N interstitial at the coincidence-lattice interface between Si-terminated CoSi₂(111) and Ti(0001), interstitial solute at its most stable position, 0.86 nm² of interface per solute, lattices rotated 10.9° and matched at 7:12 surface cells, imposed titanium strains -2.2% and -2.2% / r2SCAN (remark: not checked against measurements; an idealized interface, with no sites tried inside the Ti; the partner has distorted; it has slipped into the other material's first layer; the host has moments that may be an artifact; the interface was relaxed in a higher electronic state) / segregation energy from its most stable form, which pushes one Co off its site into an interstice, in bulk CoSi2 (negative if bound): -5.45 eV